Compound  Case  Method  Remark  E_onset (O K-edge, σ = 0.25 Mb) [eV]  E_centroid (O K-edge XAS, 528–548 eV) [eV]  O K-edge XANES peak energy (peak 1 of 2) [eV]  Absorption peak position E_peak at the O K edge (peak 2 of 2) [eV]
a-InGaZnO4 (cooling rate 270 K/ps)  O atom (of a hydroxyl; neighbours Zn at 2.08 Å (which has 4 O), In at 2.22 Å (6 O), In at 2.25 Å (6 O); H at 0.971 Å; 0.97 Å from the defect) at interstitial H (charge +1; as a hydroxyl; nearest metals In at 2.7 Å, Zn at 2.8 Å, In at 2.8 Å, In at 3.1 Å and In at 3.1 Å), convolved with a 1 eV broadening function, energies calibrated on the observed peak of ZnO  LAK with a full core hole on r2SCAN geometries  such values missed their lab check; a learned potential made the glass; includes a lasting rearrangement of the glass  533.68  539.19  535.8  538.6